First-principles data

With r2SCAN+U, we obtain for Br₄CCe₄Cl (space group C2/m) a heat of formation of -1.77 eV/atom. Calculations on BC₄KN₄ (space group I4₁/a) with DFT (r2SCAN) yield a heat of formation of -0.03 eV/atom.